DFT results

Sc<sub>3</sub>SeS<sub>2</sub> in Immm, compare: mixture / LDA against the same mixture relaxed again / formation energy with respect to competing phases (LDA) 61 meV per atom
CdInAsS in R3m, compare: mixture / LDA against the same mixture relaxed again / formation energy with respect to competing phases (LDA) 22 meV per atom
Ca3YZn4 in P4/mmm, compare: mixture / LDA against the same mixture relaxed again / formation energy with respect to competing phases (LDA) 13 meV per atom
TiSn2O4 in P42/mbc, compare: mixture / LDA against the same mixture relaxed again / formation energy with respect to competing phases (LDA) -5 meV per atom